| compound | symmetry | system | functional | remark | result |
|---|---|---|---|---|---|
| NaBa₂RuO₆ | Fm3̄m | (110) slab, d_slab = 11.6 Å | r2SCAN+rVV10 | - | work function Φ 4.73 eV |
| V₂O₅ | P2₁/c | two-dimensional crystal, number of layers: 1 | rVV10 | doubtful | hole eff. mass (directional harmonic avg.) 6.022 mₑ |